Computed values

Task: estimate the DFT-r2SCAN result for Ag2 Fe1 Ge1 S4 in I-42m, tetragonal.
Answer: electric field gradient V_zz at Ag -6.04 ×10²¹ V/m², EFG asymmetry (Ag) 0.00, electric field gradient V_zz at Fe -10.9 ×10²¹ V/m², EFG asymmetry (Fe) 0.04, electric field gradient V_zz at Ge 1.11 ×10²¹ V/m² and EFG asymmetry (Ge) 0.03

Task: estimate the DFT-r2SCAN result for Ta3VFe2 in P4/mmm.
Answer: electric field gradient V_zz at V 2.79 ×10²¹ V/m², EFG asymmetry (V) 0.00, magnitude of the V quadrupole coupling constant 3.51 MHz, V NQR frequency ν_NQR (highest line) 0.752 MHz, electric field gradient V_zz at Fe -2.70 ×10²¹ V/m² and EFG asymmetry (Fe) 0.00

Q: What does DFT-r2SCAN give for NaScP2S6 in Fdd2?
A: The electric field gradient V_zz at Na is -0.32 ×10²¹ V/m², the EFG asymmetry (Na) is 0.38, the magnitude of the Na quadrupole coupling constant is 0.798 MHz, the Na NQR frequency ν_NQR (highest line) is 0.409 MHz, the electric field gradient V_zz at Sc is -0.35 ×10²¹ V/m² and the EFG asymmetry (Sc) is 0.71.

Task: estimate the r2SCAN+rVV10 result for Ba2 Ge1 Po2 S2 in P21/m, monoclinic.
Answer: electric field gradient V_zz at Ge -1.61 ×10²¹ V/m², EFG asymmetry (Ge) 0.58, magnitude of the Ge quadrupole coupling constant 7.62 MHz, Ge NQR frequency ν_NQR (highest line) 1.24 MHz, electric field gradient V_zz at S 12.9 ×10²¹ V/m² and EFG asymmetry (S) 0.06